Simulation summary

* ordered Sr2Zr0.5Ti0.5MnO6 (space group #139): PBEsol (remark: not the ground state; doubtful) density of states N(E) averaged over approximately EF ± 0.4 eV 0.130 states/eV per atom, spin polarisation of the electronic states near the Fermi level 83.23 %
* Fe3CoPt5Ni3 (space group #10), aluminum substitutional on iron (next to 2 Co, 4 Ni and 6 Pt), 16.7% Al doping: r2SCAN+rVV10 density of states N(E) averaged over approximately EF ± 0.4 eV 0.515 states/eV per atom, spin polarisation of the electronic states near the Fermi level -43.47 %, total spin moment per cell 28.83 μ_B, largest atomic spin magnetic moment 3.462 μ_B
* NiCu (space group P-6m2): LDA density of states N(E) averaged over approximately EF ± 0.4 eV 1.186 states/eV per atom
* BaRuNiAs2 (space group I-4m2), neutral Ru vacancy, 25-atom cell: rev-vdW-DF2 density of states N(E) averaged over approximately EF ± 0.4 eV 0.710 states/eV per atom
* fcc Ni, zinc at a substitutional site, site fraction 1/27: PBE density of states N(E) averaged over approximately EF ± 0.4 eV 1.433 states/eV per atom, spin polarisation of the electronic states near the Fermi level -64.16 %, largest atomic spin magnetic moment 0.682 μ_B
* ordered Mo3Ga0.5Al0.5 (space group #200): PW91 density of states N(E) averaged over approximately EF ± 0.4 eV 0.440 states/eV per atom
* Hf3ZrCN3 (space group #160), selenium substitutional on carbon, site fraction 1/4: PBEsol density of states N(E) averaged over approximately EF ± 0.4 eV 0.284 states/eV per atom
* famatinite-type Cu3AsSe4, antimony substitutional on arsenic, site fraction 1/4: r2SCAN density of states N(E) averaged over approximately EF ± 0.4 eV 0.351 states/eV per atom
* Hf4CN2 (space group #119): rev-vdW-DF2 density of states N(E) averaged over approximately EF ± 0.4 eV 0.489 states/eV per atom
* NbW2MoS8 (space group #156), neutral sulfur-site vacancy (site 7 of 8), 36 atoms per supercell: r2SCAN+D3(BJ) density of states N(E) averaged over approximately EF ± 0.4 eV 0.231 states/eV per atom
* α-Ta5Si3: PBEsol density of states N(E) averaged over approximately EF ± 0.4 eV 0.374 states/eV per atom
* Hf2ZrTiN4 (space group P2/m), Sn substituting for Ti, 1 in 4: PBEsol density of states N(E) averaged over approximately EF ± 0.4 eV 0.366 states/eV per atom
* ZrHf2C3 (space group #12): r2SCAN density of states N(E) averaged over approximately EF ± 0.4 eV 0.130 states/eV per atom
* InAs (space group #166), tin substitutional on indium, 25% Sn doping, +0.8% biaxial strain in the (111) plane: WC density of states N(E) averaged over approximately EF ± 0.4 eV 0.465 states/eV per atom
* Zr3CN2 (space group #164), oxygen substitutional on nitrogen, site fraction 1/8: PBEsol density of states N(E) averaged over approximately EF ± 0.4 eV 0.306 states/eV per atom
* HfTiN (space group #65): r2SCAN+rVV10 density of states N(E) averaged over approximately EF ± 0.4 eV 0.442 states/eV per atom
* Zr2InC MAX phase, neutral boron at an interstitial site, 32 atoms per supercell: r2SCAN density of states N(E) averaged over approximately EF ± 0.4 eV 0.320 states/eV per atom
* Ag3Li3Ga2 (space group #187): PBEsol density of states N(E) averaged over approximately EF ± 0.4 eV 0.342 states/eV per atom
* MgCu2-type SrPt2: PBE density of states N(E) averaged over approximately EF ± 0.4 eV 0.572 states/eV per atom
* BaHg (space group #221): PBEsol density of states N(E) averaged over approximately EF ± 0.4 eV 0.734 states/eV per atom
* Sr2TiTaO6 (space group P4/mmm): PBEsol density of states N(E) averaged over approximately EF ± 0.4 eV 0.202 states/eV per atom
* ordered PdSbTe0.25Se0.75 (space group #146): r2SCAN density of states N(E) averaged over approximately EF ± 0.4 eV 0.399 states/eV per atom, ΔE_mix vs. P213 PdSbSe and P213 PdSbTe 9.500 meV per atom
* NbSnS4 (space group #164), tellurium substitutional on sulfur (next to 3 Nb), site fraction 1/16: PBEsol density of states N(E) averaged over approximately EF ± 0.4 eV 0.311 states/eV per atom
* Ti2CN (space group #141), boron substitutional on carbon, 12.5% B doping: LDA density of states N(E) averaged over approximately EF ± 0.4 eV 0.304 states/eV per atom
* ordered W0.5Mo0.5Te2 (space group #11), antimony substitutional on tellurium (site 1 of 4), 12.5% Sb doping: optB88-vdW density of states N(E) averaged over approximately EF ± 0.4 eV 0.337 states/eV per atom
* ordered PtSe1.75Te0.25 (space group #8): optB88-vdW density of states N(E) averaged over approximately EF ± 0.4 eV 0.263 states/eV per atom
* ordered HfTa0.5Nb0.5N2 (space group #25): r2SCAN density of states N(E) averaged over approximately EF ± 0.4 eV 0.305 states/eV per atom
* ordered TaSi0.5Ge0.5 (space group #44): PBE+rVV10L density of states N(E) averaged over approximately EF ± 0.4 eV 0.422 states/eV per atom
* Ta5Al2C3 (space group #166), germanium substitutional on aluminum, 25% Ge doping: SCAN density of states N(E) averaged over approximately EF ± 0.4 eV 0.280 states/eV per atom
* double perovskite Ba2LiOsO6: revPBE (remark: doubtful) density of states N(E) averaged over approximately EF ± 0.4 eV 0.386 states/eV per atom
* Hf2CN (space group #166), -0.5% biaxial strain in the (0001) plane ({111} of the parent cubic lattice): PBE density of states N(E) averaged over approximately EF ± 0.4 eV 0.236 states/eV per atom
* LaCeNi5Cu5 (space group #38): r2SCAN density of states N(E) averaged over approximately EF ± 0.4 eV 1.000 states/eV per atom